Computed values

| compound | system | functional | remark | result |
|---|---|---|---|---|
| amorphous SiO2 with 4.1×10¹⁴ OH/cm² | reaction [C4H12NSi]* + Mo(MeCp)(CO)2(NO) → [C4H12NSi]Mo(MeCp)(CO)(NO)* + CO (Mo(MeCp)(CO)2(NO) = dicarbonyl(methylcyclopentadienyl)(nitrosyl)molybdenum) at a full inhibitor layer of bis(dimethylamino)dimethylsilane (bound by SiMe2(NMe2)2 + H* → SiC4H12N* + C2H7N; 2.1 per nm²), supercell area of 1.45 nm² | rev-vdW-DF2//r2SCAN+rVV10 | not checked against measurements; an unconfirmed saddle; one patch of a glass that a learned potential made; the slab has a lower form | ΔE_TS (vs. separated reactants) 1.14 eV; ΔE‡ (from the adsorbed state) 1.86 eV |
| bare Cu(111) | reaction AlEt3 → AlEt2* + Et* (AlEt3 = triethylaluminium) at a full inhibitor layer of aniline (bound by aniline → C6H6N* + ½ H2; 5.4 per nm²), less one molecule per cell,, 1.48 nm² cell, gas at 10 Pa | transition-state theory on r2SCAN+rVV10 | not checked against measurements; from a constrained structure, not a true saddle; with estimated vibrations | log₁₀ of the Arrhenius prefactor for the surface reaction starting from the adsorbed state, in s⁻¹, at 250 °C 11.7; base-10 logarithm of the unimolecular rate constant from the adsorbed state in s⁻¹ at 250 °C -16.9 |
| amorphous HfO2 with 6.7×10¹⁴ OH/cm² | reaction Hf(NEtMe)4 → HfC12H32N4(H)* (in which the surface's O-H bond parts, with what it took from the surface in brackets; Hf(NEtMe)4 = tetrakis(ethylmethylamido)hafnium) at a full inhibitor layer of trimethoxy(propyl)silane (bound by Si(nPr)(OMe)3 + H* → SiC5H13O2* + CH4O; 2.5 per nm²), surface cell area 1.19 nm², p = 10 Pa | transition-state theory on optB88-vdW//r2SCAN+rVV10 | not checked against measurements; an unconfirmed saddle; one patch of a glass that a learned potential made; other bonds change too; with estimated vibrations | common logarithm of the rate coefficient for the reverse process (per second) at 250 °C 1.5 |
| clean (100) surface of TiN | reaction InMe3 → InMe2* + Me* (InMe3 = trimethylindium) at a full inhibitor layer of aniline (bound by aniline → C6H6N* + ½ H2; 4.5 per nm²), less one molecule per cell,, supercell area of 1.78 nm² | r2SCAN+rVV10 | not checked against measurements | reaction energy from the separated reactants to the adsorbed products -0.30 eV |
| clean W(110) | reaction HfCl4 → HfCl3* + Cl* at a full inhibitor layer of CF3C2H4SH (bound by CF3C2H4SH → C3H4SF3* + ½ H2; 6.1 per nm²), surface cell area 1.48 nm², p = 10 Pa | transition-state theory on optB88-vdW//r2SCAN+rVV10 | not checked against measurements; a higher saddle may lie on the way; a product has no bond to the surface, and might desorb; an inhibitor lifts off the surface, over an unknown barrier; from a constrained structure, not a true saddle; includes a rearrangement of the surface; the inhibitors move aside, over an unknown barrier; the top may be a constrained point on the way into the layer; with estimated vibrations | common logarithm of the rate coefficient for the reverse process (per second) at 250 °C -11.5 |
| bare Ru(0001) | reaction [C11H26NSi]* + Hf(NMe2)4 → NMe2* + [C11H26NSi]Hf(NMe2)3* (Hf(NMe2)4 = tetrakis(dimethylamido)hafnium) at a full inhibitor layer of (dimethylamino)dimethyl(octyl)silane (bound by SiMe2(nOct)(NMe2) → SiC12H28N* + ½ H2; 1.9 per nm²), less one molecule per cell,, 1.57 nm² cell, gas at 10 Pa | transition-state theory on optB88-vdW//r2SCAN+rVV10 | not checked against measurements; from a constrained structure, not a true saddle; the reference layer relaxed to a lower form; with estimated vibrations | base-10 logarithm of the unimolecular rate constant from the adsorbed state in s⁻¹ at 250 °C -16.4 |